## tetragonal TaIr$_{3}$Al$_{2}$ (P4/mmm), point defect $\mathrm{V_{Ta}}^{0}$, 24-atom cell
MS-B86bl results
average DOS within approximately ±0.4 eV of the Fermi level: 0.394 states/eV per atom

## orthorhombic LiSrHTa$_{2}$O$_{7}$ (Ama2), point defect $\mathrm{Ru_{Ta}}$ (6-fold site), 12.5% Ru
r2SCAN+D3(BJ)-ATM results
remark: doubtful: differences from other cells or methods may come from unequal k-meshes, smearings or other settings
maximum atom-resolved spin moment: 1.688 μB

## monoclinic hafnium germanate (HfGeO$_{4}$) (C2/c), point defect $\mathrm{Rh_{Ge}}$, 1 in 4
M11 results
calculated E$_{gap}$ (HOMO-LUMO): 7.858 eV
net μ$_{spin}$ per cell: 1 μB
maximum atom-resolved spin moment: 0.779 μB

## tetragonal Sc$_{3}$Zn$_{2}$In (101) surface (P4/mmm), 9.5 Å film
LDA (VWN) results
remark: doubtful: it includes the strain energy of another functional's geometry
surface energy γ: 1.63 J m⁻²

## monoclinic YGa$_{4}$ScN$_{6}$ (C2/m)
BEEF-vdW results
calculated band-gap energy: 1.36 eV

## orthorhombic MgLaNO (100) surface (Pca2$_{1}$), 14.2 Å film
HISS results
calculated band-gap energy: 2.86 eV

## trigonal Rh$_{2}$Ga$_{2}$Ge (10$\bar{1}$0) surface (P$\bar{3}$m1), 7.2 Å film
r2SCAN meta-GGA results
work function φ: 4.61 eV

## Hf4AlP (I422), Nb substituting for Hf, 1 in 16
DFT-LDA results
remark: doubtful: it includes the strain energy of another functional's geometry
energy of substitution: 0.19 eV